We ran r²SCAN on Zn at the Σ3 (111) symmetric tilt boundary about [1-10] in bcc Mo (solute coverage of 1.45 nm⁻²) (remark: this method missed its lab check) and found that its strongest-binding-site segregation energy, relative to the most stable site in bulk Mo (negative if bound) is -0.61 eV.
When a Ga atom (bonded to 4 O; 3.08 Å from the defect) at interstitial H (charge -1; as H on metal; nearest metals Ga at 1.7 Å, Zn at 1.8 Å, Zn at 2.6 Å, In at 3.0 Å and Ga at 3.1 Å) in a-InGaZnO4 obtained at a quenching rate of 270 K ps⁻¹ is calculated with HSE06 on r²SCAN geometries (remark: such values missed their lab check; a learned potential made the glass; usually not the lowest form at this charge), the ⁷¹Ga C_Q is 15.3 MHz.